| formula | space group | case | theory | ΔEf [eV per atom] | experimental value |
|---|---|---|---|---|---|
| As2Te3 | P-3m1 | - | rev-vdW-DF2 | 0.00 | As2Te3 (C2/m): formation enthalpy = -38 kJ/mol |
| TaBiOF6 | P21 | - | r2SCAN | -3.04 | - |
| Ga2LiTe2Cl3 | Imm2 | - | r2SCAN | -1.10 | - |
| Zr2HCl2 | C2/m | - | optB86b-vdW | -1.33 | - |
| lithium copper arsenide Li2CuAs | F-43m | - | r2SCAN | -0.54 | - |
| magnesium manganese hydride MgMn2H | I-4m2 | - | r2SCAN | 0.02 | - |
| SiF2 | Pnma | - | r2SCAN+rVV10 | -2.64 | - |
| Y2CTe | R-3m | - | r2SCAN | -1.09 | - |
| silver mercury iodide Ag2HgI4 | P21 | - | r2SCAN | -0.31 | - |
| Pd3C2O2 | P-31m | - | r2SCAN+rVV10 | -0.35 | - |
| iron gallium nitride Fe3GaN | R-3m | - | r2SCAN | -0.09 | - |
| rubidium barium scandium hydride RbBaScH6 | P-6 | - | r2SCAN+rVV10 | -0.51 | - |
| PtPo2 | P-3m1 | - | r2SCAN+rVV10 | -0.28 | - |
| zinc aluminum arsenide ZnAl2As4 | P21 | - | r2SCAN | -0.42 | - |
| intermetallic Nb2VRu3 | Pmma | - | r2SCAN+rVV10 | -0.27 | - |
| Cs2Nb3ReO12 | R3m | no spin | r2SCAN | -2.58 | - |